Calculated properties

When trigonal AlCaSiH in P3m1 is calculated with r²SCAN+rVV10, the heat of formation is -0.48 eV atom⁻¹.